r2SCAN meta-GGA gives monoclinic B1 C16 Cr1 Ga15 V47 (Pm) an atomic volume of 12 A^3/atom.
r2SCAN meta-GGA gives cubic perovskite BaMoO3 (Pm-3m) a maximum local magnetic moment of 0.82 Bohr magnetons, a μ_0M_s of 0.00 T, an unsigned degree of spin polarisation at EF of 0.00 % and a ferromagnetic stabilization energy relative to the lowest competing magnetic order of -112 meV per magnetic atom.
HSE06 hybrid DFT predicts that monoclinic As7 Cu23 Po1 S32 Zn1 (Cm) has a net magnetic moment μ of 0.0 μB per atom.
r2SCAN meta-GGA predicts that rhombohedral Li1 Os4 Ta3 (R-3m) has a net magnetic moment μ of 0.0 μB per atom.
r2SCAN meta-GGA gives cubic Cs1 F1 Pb26 Se26 (Fm-3m) a rigidity modulus of 23 GPa and a Young's modulus of 59 GPa.
r2SCAN meta-GGA predicts that triclinic Ca1 Mo2 S3 (P-1) has an atomic volume of 21 A^3/atom.
r²SCAN+rVV10 predicts that Mg4TeSe3 (P3m1) has an atomic volume of 28 A^3/atom.
r2SCAN meta-GGA predicts that a (11-20)-oriented neodymium aluminate perovskite surface (R-3c) has a surface formation energy of 1.6 J m-2.
r2SCAN meta-GGA predicts that tetragonal gallium vanadate (P42/mmc) has an enthalpy of formation of -2.3 eV atom⁻¹.
r2SCAN meta-GGA gives HfZrIr2Sb2 (P-4m2) a computed minimum direct band gap of 1.67 eV.
rev-vdW-DF2 predicts that rhombohedral barium hexafluorostannate (R-3) has a net magnetic moment μ of 0.0 μB per atom.
r2SCAN meta-GGA predicts that Mn2GaCr3S8 (R-3m) has an enthalpy of formation of -1.0 eV atom⁻¹.